- Ga2 Mo2 Ti1(100) surface (space group P4/mbm, no. 127), 6.7 Å thick layer: GGA-PBEsol WF 4.39 eV
- As2 Au1 Ba2 Cu1 (space group P-6m2, no. 187): PET-MAD-S 1.6 (machine-learned potential) formation energy from the elements -0.98 eV atom⁻¹
- TiSe (space group P-6m2), I substituting for Se, 1 in 18: OFR2 electronic DOS in a window of about ±0.4 eV centered on the Fermi energy 0.438 states/eV per atom
- Al1 As2 B2 P1(100) surface (space group Imm2, no. 44), 3.5 Å thick layer: WC conduction band minimum below the vacuum level 4.10 eV
- Mg2 O3 Zn1(100) surface (space group Cmc2₁, no. 36), 4.9 Å thick layer: HSE ionization energy 6.16 eV
- La1 P1 Pd1(11-20) surface (space group P6₃/mmc, no. 194), 6.3 Å thick layer: r²SCAN conduction band minimum below the vacuum level 3.36 eV
- Ga1 N1 Ti2, (11-20) thin film, thickness ≈ 9 Å, indices referred to the ordered cell, Zr substituted for the outermost Ti: r²SCAN net magnetic moment μ 0.06 μ_B/atom
- Cr1 Se8 V3 (space group R-3m, no. 166): HSE03 (remark: doubtful: the cells may be in different spin or electronic states, so their differences needn't come from the stated change) electronic DOS in a window of about ±0.4 eV centered on the Fermi energy 0.336 states/eV per atom, degree of spin polarisation around E_F 65.83 %, maximum local spin moment 3.001 μB